formula & symmetry & case & theory & result \\
\hline
baddeleyite-type HfO2 & - & Li interstitial next to an In atom occupying a Hf lattice site, charge +1, spin 1/2, about C1 symmetry, nucleus: O with 2 Hf at 2.06 to 2.13 Å, 1 Li at 2.13 Å and 1 In at 2.15 Å, 4.95 Å from the atom with the most spin & r2SCAN on HSE06 geometries & site spin magnetisation (Voronoi-cell integration) 0.027 electrons \\
4H-SiC & P6_3mc, No. 186 & Re atom occupying a Si lattice site, 4H polytype, charge +1, spin 1, on the quasi-cubic site of Si, about C3v symmetry, nucleus: Si with 4 C at 1.88 to 1.90 Å, 3.16 Å from the atom with the most spin, mean of 9 alike & PBEsol on HSE06 geometries & site spin magnetisation (Voronoi-cell integration) 0.026 electrons \\
sinoite (Si2N2O) & - & Cr atom occupying a Si lattice site, charge +1, spin 1/2, about C1 symmetry, nucleus: Si with 1 O at 1.61 Å and 3 N at 1.71 to 1.76 Å, 2.97 Å from the atom with the most spin & DFT-HSE06 & site spin magnetisation (Voronoi-cell integration) 0.004 electrons; spin-up minus spin-down s occupation in the atom's PAW sphere 0.002 electrons; site-projected net spin of p character (PAW sphere) 0.003 electrons \\
AlN & - & Ti atom occupying an Al lattice site next to a Ga atom occupying an Al lattice site, charge 0, spin 1/2, about C1 symmetry, nucleus: Al with 4 N at 1.88 to 1.90 Å, 3.0 Å from the atom with the most spin & PBEsol on HSE06 geometries & site spin magnetisation (Voronoi-cell integration) 0.007 electrons \\